Simulation summary

Hf3TiO8 in Immm, +1.5% biaxial strain in the (001) plane; PET-OMAD-S (machine-learned potential); volume 12 Å³ per atom
Pb3S2Se in P2/m, monoclinic; DFT-LDA; volume 25 Å³ per atom
CoNi3Si8 in Cmmm, orthorhombic, +1.6% [010] uniaxial strain; PET-MAD-S 1.6 (machine-learned potential); volume 13 Å³ per atom
Mn2AuAl in Pmmm, orthorhombic, (001) biaxial strain, ε = +1.5%; PET-OMat-S (machine-learned potential); volume 15 Å³ per atom
Ga3AlO6 in R3, rhombohedral, (0001) biaxial strain, ε = +0.8%; GGA-PBEsol; volume 10 Å³ per atom
NaBiTe2 in P4/mmm, tetragonal; DFT-LDA; volume 30 Å³ per atom
Zn2AsI in R3m, +1% biaxial strain in the (0001) plane; GGA-PBEsol; volume 27 Å³ per atom
SrMnSbF in P4/nmm, tetragonal, -3% [001] uniaxial strain; GGA-PBEsol; volume 21 Å³ per atom
TiTaNbC3 in P3m1, trigonal; SevenNet-0 (machine-learned potential); volume 11 Å³ per atom
TiSnTe in P3m1, trigonal; GGA-PBE; volume 25 Å³ per atom
PtNiGe in Pm, monoclinic; PET-OMat-S (machine-learned potential); volume 14 Å³ per atom
Zr4SSeTe6 in Pm, monoclinic; rev-vdW-DF2; volume 28 Å³ per atom